Within r²SCAN, a neutral aluminum-on-gallium antisite (site 2 of 3) in Cu4Ga3AlO8 (P2/m) (32-atom supercell) is found to have a mean radial shift ⟨Δr⟩ of the defect's first neighbours (negative if inward) of -0.051 Å and a maximum displacement of a host atom from its unrelaxed position of 0.053 Å. A neutral vacant hafnium site (14-fold site) in Hf2Pd2Cu2InGa (P-4m2) (32-atom simulation cell, with respect to the elemental phases) was studied in HSE06 (remark: doubtful: it includes the strain energy of another functional's geometry), where its defect formation energy equals 1.4 eV.